DFT results

## NdPS in Pnma
HSE06 results
remark: 4f levels left out
calculated minimum direct energy gap: 1.21 eV